compound	symmetry	system	method	surface energy γ of the energetically favored (001) termination at the sulfur-rich limit [J/m²]	WF of the (001) surface with the termination favored at the sulfur-rich chemical potential limit [eV]
silver bismuth sulphide (AgBiS₂)	R3̄m, rhombohedral	face: (0 0 1), rich: S	r²SCAN+rVV10	0.46	6.28